* HfWO4 (Pc), +1% biaxial strain in the (001) plane: PBE distance from tungsten to the furthest atom in its first coordination sphere 2.183 Å, relative change in the (001) interplanar spacing -0.989 %
* WMo3Se4Te4 (Pm), +2.25% isotropic strain within the (001) plane: rev-vdW-DF2 distance from tungsten to the furthest atom in its first coordination sphere 2.742 Å, relative change in the (001) interplanar spacing -1.168 %
* Zn3WN4 (Pmn21): PBEsol distance from tungsten to the furthest atom in its first coordination sphere 1.885 Å
* W2MoReTe8 (Pm), -0.8% isotropic strain within the (001) plane: PBE+D3(BJ) distance from tungsten to the furthest atom in its first coordination sphere 2.869 Å, relative change in the (001) interplanar spacing 1.153 %
* TaW3S8 (Pmm2), -1% isotropic strain within the (010) plane: r²SCAN+D3(BJ) distance from tungsten to the furthest atom in its first coordination sphere 2.407 Å, relative change in the (010) interplanar spacing 0.310 %
* W2Mo (Cmme), +3.6% isotropic strain within the (001) plane: r2SCAN distance from tungsten to the furthest atom in its first coordination sphere 2.847 Å, relative change in the (001) interplanar spacing -2.839 %
* WMoSSe3 (Pmn2_1), -0.5% isotropic strain within the (010) plane: PBE+D3(BJ) distance from tungsten to the furthest atom in its first coordination sphere 2.528 Å, relative change in the (010) interplanar spacing 0.195 %
* W3Ag (Cmmm): PBEsol distance from tungsten to the furthest atom in its first coordination sphere 3.218 Å